DFT results

DFT (PBEsol) predicts that Pt2Fe2V(001) surface [C2/m] (d_slab = 8.5 Å) (remark: doubtful) has a work function φ of 4.81 eV.
r2SCAN+D4 gives the (11-20) surface of Ga3AlP3Sb [R3m] (4.0 Å film) an ionization potential of 5.69 eV.
PET-OMAD-S (machine-learned potential) predicts that IrRu3Hf4 [I4/mmm] has a B0 of 199 GPa.
r2SCAN+rVV10 gives Ni3Sr2 [Cmce] an atomic volume of 19.7 A^3/atom.
DFT-LDA predicts that AuAgN2O6 [P2] (remark: doubtful: it includes the strain energy of another functional's geometry) has an enthalpy of formation of -0.31 eV/atom.
r2SCAN meta-GGA gives ZnCd2S2Te(010) surface [Imm2] (d_slab = 6.3 Å) an electron affinity (EA) of 3.92 eV.
DFT-LDA gives ZnMn2C [R3m] a theoretical energy gap of 0.00 eV.
MACE-MPA-0 (machine-learned potential) gives Pt substituting for Ta in 1T-TaS2 [P-3m1] (1 in 9) (remark: doubtful: it includes the strain energy of another functional's geometry) a substitutional energy of 2.68 eV.
SevenNet-l3i5 (machine-learned potential) predicts that ZnSc2O4 [Fd-3m] has an enthalpy of formation of -2.91 eV/atom.
DFT (PBEsol) predicts that AuMoV2 [P4/mmm] has a lowest optical phonon frequency at Γ (imaginary shown as negative) of 119.3 cm⁻¹.
MGGAC gives Ti2TaSiC4(11-20) surface [P3m1] (d_slab = 8.2 Å) an average DOS within approximately ±0.2 eV of the Fermi level of 0.191 states/eV per atom.
DFT-LDA gives InBi2Se4 [R-3m] (remark: doubtful: it includes the strain energy of another functional's geometry) an enthalpy of formation of -0.33 eV/atom.